Simulation summary

Crystal & Theory & Remark & Electronic reaction energy [eV] & Reaction free energy with each gas at 1 bar (200 °C) [eV] & Reaction free energy with each gas at 1 bar (300 °C) [eV] & Reaction free energy with each gas at 1 bar (400 °C) [eV] \\
\hline
conversion of one WO$_2$Cl$_2$(g) with 3 H$_2$(g) to W(s), releasing 2 HCl(g) and 2 H$_2$O(g) & optB88-vdW//rev-vdW-DF2 & this method missed its lab check, putting depositions too far uphill & 1.15 & 1.37 & 1.34 & 1.32 \\